Computed values

formula & symmetry & method & calculated lowest direct band-gap energy E$_{dir}$ [eV] \\
\hline
Ga$_{8}$PAs$_{5}$Sb$_{2}$ & R3m & HSE12+SOC & 0.377 \\